DFT results

When Zn substituting for Sn in Mg9GaSn2 in P4/mmm (1 in 8) is calculated with sX-LDA, the near-Fermi-level density of states (DOS, window half-width ≈ 0.4 eV) is 0.353 states/eV per atom.
We ran TPSS on a neutral Zr interstitial in Zr5Sb3 in P6_3/mcm (32-atom cell) and found that its near-Fermi-level density of states (DOS, window half-width ≈ 0.4 eV) is 0.744 states/eV per atom.
When the (110) surface of NbPd2 in I4/mmm (11.8 Å film) is calculated with HSE06, the E_vac − EF is 4.71 eV.
We ran r²SCAN on Na2ScSbSe4 in P2/m and found that its atomic volume is 24.5 Å^3/atom.
When Zr4CuC2N in R-3m is calculated with r²SCAN, the formation energy is -1.05 eV per atom.
We ran r²SCAN on a substitutional Cd impurity at the Ag site (site 3 of 3) in ZrAg5 in P4/mmm (1 in 20) and found that its lattice parameter a is 2.985 Å, its unit-cell parameter c is 12.26 Å, its average nearest-neighbor distance at the 12-coordinate dopant site is 2.993 Å and its per-atom volume change ΔV/V0 is 0.644 %.
When a substitutional Na impurity at the Ag site (site 1 of 3) in Ag2SnSe3 in Fdd2 (1 in 8) is calculated with HSE06 (remark: doubtful), the computed largest gap near EF is 0.511 eV. In experiments on undoped Ag2SnSe3 (phase not stated), the band gap is 0.81 eV (293 K, photoelectric gap, photoconductivity).
We ran LDA (VWN) on Na2ScSbS4 in P2/m and found that its computed energy gap is 1.29 eV.
When the (010) surface of Cd2ZnSeTe2 in Cmc21 (11.4 Å film) is calculated with HSE06, the average nearest-neighbor distance ⟨dNN⟩ is 2.581 Å, the slab thickness d between the centres of the outermost atoms is 9.500 Å and the shortest nearest-neighbor distance is 2.336 Å.
When a (110) slab of W2MoCo3 in Pmm2 (4.3 Å film) is calculated with PET-OMat-S (machine-learned potential) (remark: doubtful), the surface energy σ is 2.35 J/m^2.
When a substitutional Al impurity at the Si site (next to 6 Si) in ordered Ge0.125Si0.875 in R-3m (1 in 28) is calculated with r²SCAN, the near-Fermi-level density of states (DOS, window half-width ≈ 0.4 eV) is 0.452 states/eV per atom.
We ran SCAN on a neutral Al-on-Nb antisite defect in AlNbO4 (aluminium niobate) in F-43m (24-atom cell, from the pure elements) (remark: doubtful: it includes the strain energy of another functional's geometry) and found that its formation energy E_f is 5.73 eV.